Computed values

Within r²SCAN+rVV10, (tert-butylimido)tris(dimethylamido)tantalum adsorbed on a full inhibitor layer of aniline (bound by aniline → C6H6N* + ½ H2; 5.4 per nm²), less one molecule per cell, on Cu(111) (clean surface) (1.48 nm² cell) is found to have a smallest adsorbate–inhibitor H–H separation of 2.15 Å, a height of the precursor's Ta relative to the undisturbed layer's topmost non-H atom of 4.1 Å and a net charge of the adsorbed molecule by Bader charge analysis of 0.00 e. Bis(ethylcyclopentadienyl)ruthenium adsorbed on a full inhibitor layer of butanoic acid (bound by nPrCOOH → C4H7O2* + ½ H2; 5.6 per nm²), less one molecule per cell, on bare TiN(100) surface (1.78 nm² cell) was studied in r²SCAN+rVV10, where its smallest adsorbate–inhibitor H–H separation equals 2.22 Å, its height of the precursor's Ru relative to the undisturbed layer's topmost non-H atom equals 2.0 Å and its net charge of the adsorbed molecule by Bader charge analysis equals 0.01 e. Bis(ethylcyclopentadienyl)ruthenium adsorbed on a full inhibitor layer of 3-hexyne (bound by hexyne + H* → C6H11*; 2.7 per nm²), less one molecule per cell, on amorphous MoO3 with an OH density of 4.1 nm⁻², as a model of native Mo oxide (1.46 nm² cell) was studied in r²SCAN+rVV10 (remark: one patch of a glass that a learned potential made), where its smallest adsorbate–inhibitor H–H separation equals 2.16 Å, its height of the precursor's Ru relative to the undisturbed layer's topmost non-H atom equals 2.3 Å and its net charge of the adsorbed molecule by Bader charge analysis equals 0.05 e. (cyclopentadienyl)tris(dimethylamido)hafnium adsorbed on a full inhibitor layer of butyltrihydroxysilane (bound by Si(nBu)(OH)3 → SiC4H11O3* + ½ H2; 5.1 per nm²), less one molecule per cell, on Ru(0001) (clean surface) (1.57 nm² cell) was studied in r²SCAN+rVV10 (remark: the reference layer relaxed to a lower form), where its smallest adsorbate–inhibitor H–H separation equals 2.12 Å, its height of the precursor's Hf relative to the undisturbed layer's topmost non-H atom equals 2.5 Å and its net charge of the adsorbed molecule by Bader charge analysis equals 0.01 e. Within r²SCAN+rVV10, bis(ethylcyclopentadienyl)ruthenium adsorbed on a full inhibitor layer of (dimethylamino)trimethylsilane (bound by SiMe3(NMe2) → SiC4H12N* + CH3*; 1.1 per nm²) on bare W-terminated (0001) surface of WC (0.88 nm² cell) (remark: crowded by its periodic images) is found to have a smallest adsorbate–inhibitor H–H separation of 2.01 Å, a height of the precursor's Ru relative to the undisturbed layer's topmost non-H atom of 2.8 Å and a net charge of the adsorbed molecule by Bader charge analysis of -0.05 e. Within r²SCAN+rVV10, bis(ethylcyclopentadienyl)ruthenium adsorbed on a full inhibitor layer of butylphosphonic acid (bound by BuPO3H2 → PC4H10O3* + ½ H2; 5.4 per nm²) on Co(0001) (clean surface) (1.47 nm² cell) is found to have a smallest adsorbate–inhibitor H–H separation of 2.07 Å, a height of the precursor's Ru relative to the undisturbed layer's topmost non-H atom of 4.3 Å and a net charge of the adsorbed molecule by Bader charge analysis of 0.00 e. Within r²SCAN+rVV10, tetrakis(dimethylamido)hafnium adsorbed on a full inhibitor layer of (3-aminopropyl)triethoxysilane (bound by APTES → SiC7H18NO2* + C2H5O*; 1.3 per nm²) on W(110) (clean surface) (1.48 nm² cell) (remark: the reference layer relaxed to a lower form) is found to have a smallest adsorbate–inhibitor H–H separation of 2.20 Å, a height of the precursor's Hf relative to the undisturbed layer's topmost non-H atom of 2.2 Å and a net charge of the adsorbed molecule by Bader charge analysis of 0.01 e. Within r²SCAN+rVV10, (tert-butylimido)tris(dimethylamido)tantalum adsorbed on a full inhibitor layer of aniline (bound by aniline → C6H6N* + ½ H2; 2.6 per nm²) on Mo(110) (clean surface) (1.54 nm² cell) is found to have a smallest adsorbate–inhibitor H–H separation of 2.06 Å, a height of the precursor's Ta relative to the undisturbed layer's topmost non-H atom of 3.9 Å and a net charge of the adsorbed molecule by Bader charge analysis of -0.01 e.